Calculated properties

I2TeTh2 (space group R-3m, #166) by optB86b-vdW => ionisation energy of a free-standing layer 4.17 eV, vacuum-level shift from one side of a freestanding layer to the other 0.00 eV, computed bandgap difference ΔE_g (isolated layer minus bulk crystal) 0.00 eV, net magnetic moment per unit area of a freestanding monolayer 0 μB per nm², energy per unit area required to peel a layer from the bulk 19.2 meV Å⁻²
Br2ClLa (space group P21/m, #11) by r2SCAN+rVV10 => V/N 29.2 Å^3/atom
Cl3O10Se2Tb5 (space group C2/m, #12) by HSE06 => crystallographic density D_x 6.15 g cm⁻³, energy relative to the most stable decomposition products 7 meV atom⁻¹
Cu2KSe4Ta (space group Ama2, #40) by PBE => E_form -0.74 eV/atom